DFT results

## potassium indium sulfide (KInS) in Cmcm, No. 63, (001) surface plane, 12.0-Å-thick slab
r2SCAN+rVV10 results
E_vac − E_VBM: 3.82 eV

## cubic CeO2(111) surface, 9.3-Å-thick slab
r2SCAN results
specific surface energy: 0.86 J m⁻²
experiment: CeO2 (Fm-3m): mean surface energy 1.16 J/m² (surface enthalpy, anhydrous surface, averaged over facets, calorimetry on nanoparticles)

## Ag14GaGe in Amm2, neutral O interstitial, 32-atom cell
LDA results
density of states N(E) averaged over approximately E_F ± 0.4 eV: 0.274 states/eV per atom

## Co2Rh4Ni5 in P-1
MACE-MPA-0 (machine-learned potential) results
ΔH_f: 0.04 eV/atom